| Formula | Space group | Case | Theory | Remark | Result |
|---|---|---|---|---|---|
| Hf2SnBaO6 | I-42m, No. 121 | - | DFT-PBE | - | formation energy per atom -2.92 eV atom⁻¹ |
| BiSbSe3 | - | ultrathin sheet, under an in-plane biaxial strain of +1.2% | DFT-r2SCAN | doubtful | electron affinity 5.21 eV |